Calculated properties

When the TaBiSe$_2$(0001) surface (P$\bar{6}$m2) is calculated with r2SCAN+rVV10, the γ$_{surf}$ is 0.55 J m⁻².